compound  symmetry  case  method  density of states within about 0.4 eV of the Fermi level [states/eV per atom]
Pt2BaAs2  I4/mmm  neutral barium-site vacancy (V_Ba), 30-atom cell  DFT (PBEsol)  0.452